Simulation summary

- Mo(110), with half a layer of O in threefold hollows (2×1), surface Mo atom (bonded to O and 10 Mo, and to O of the adsorbate; 1.1 Å below the adsorbate-free surface's top heavy atom) beside intact adsorbed acetic acid, coverage 0.89 per nm²: PBEsol ΔSCF on r2SCAN+rVV10 geometries EB(Mo 3d5/2) (EF = 0, calibrated to one experimental line) 228.15 eV, Mo 3d5/2 binding energy shift relative to the substrate peak 0.26 eV